First-principles data

r2SCAN meta-GGA predicts that a neutral Zr_Ru center in Zr2RuZn3 (R-3m, #166) (24-atom cell, from the pure elements) has a formation enthalpy of 1.12 eV.

DFT (PBEsol) predicts that a neutral In_Au center in AuCuIn2Sn4 (P3m1, #156) (32-atom cell) (remark: doubtful: the cell, or its vacuum, may be too small for this result) has a maximum atomic displacement in the host lattice of 0.814 Å.

DFT-LDA gives a neutral V_Sb center (site 1 of 2) in ordered GaAs0.625Sb0.375 (Pmm2, #25) (32-atom cell, from the pure elements) (remark: doubtful: it includes the strain energy of another functional's geometry) a formation enthalpy of 2.97 eV.

HSE06 hybrid DFT predicts that an Al_Zn center (site 1 of 3) in Mg3Zn3S4Se2 (Cm, #8) (11.1% Al) has a calculated HOMO-LUMO gap of 0.000 eV.

DFT (PBEsol) predicts that a (0001) film of V4Mo (about 9 Å thick ({111} on the underlying cubic axes), with Ti for the outermost V) has an average nearest-neighbor distance of 2.525 Å, a thickness between the outermost atoms of 7.839 Å and a minimum distance d_min from a substitution site to any atom in the rest of the slab of 2.618 Å.

r2SCAN meta-GGA predicts that a (110) film of SrMgLaIn (about 14 Å thick, with Pb for the outermost In) has a mean density of states in a window of roughly ±0.2 eV centred on EF of 0.731 states/eV per atom.

r²SCAN+rVV10 predicts that Ta4CoP(101) surface (P4/mcc, #124) (3.8 Å film) (remark: doubtful: it includes the strain energy of another functional's geometry) has an E_surf of 2.84 J/m^2.

HSE06 hybrid DFT gives a neutral N_i center in TiNb3C2N2 (I4/mmm, #139) (32-atom cell) a mean density of states in a window of roughly ±0.4 eV centred on EF of 0.293 states/eV per atom.

rev-vdW-DF2 gives a (100) film of PdAuAg (about 9 Å thick (on the ordered crystal's own axes)) a vacuum work function of 5.25 eV.

r2SCAN meta-GGA predicts that a Hg_Al center (5-fold site) in Ti2CoCu3Al2 (Pm, #6) (1 in 8) has a substitution energy E_sub of 1.33 eV.

r2SCAN meta-GGA predicts that Y2RhZn6(11-20) surface (P-3m1, #164) (8.4 Å film) has an E_surf of 1.31 J/m^2.

DFT (PBEsol) gives HPN2 (P212121, #19) a formation enthalpy of -0.49 eV per atom.